Calculated properties

We ran r2SCAN with semicore states on a Zn atom (bonded to 4 O at 1.89 to 2.09 Å) in low-density amorphous structure of InGaZnO4 at 4.75 grams per cubic centimetre (pristine, quenched model 8) (remark: such values missed their lab check; a learned potential made the glass) and found that its zinc-67 quadrupolar coupling C_Q is 26.7 MHz.